At the rev-vdW-DF2 level, the reaction 3 MoO2Br2(g) + 4 H2(g) → Mo(s) + 2 MoOBr3(g) + 4 H2O(g) (remark: this method missed its lab check, putting depositions too far uphill) shows an electronic reaction energy of 0.52 eV, a reaction free energy with each gas at 1 bar (200 °C) of 1.36 eV, a reaction free energy with each gas at 1 bar (300 °C) of 1.38 eV and a reaction free energy with each gas at 1 bar (400 °C) of 1.41 eV.